First-principles data

When PaTe5 (Cmcm) is calculated with r2SCAN+rVV10 (remark: the magnetic order is undecided), the largest local moment is 0.78 μB, the magnetic polarization J is 0.00 T and the abs((N_↑ − N_↓)/(N_↑ + N_↓)) at E_F is 0.00 %.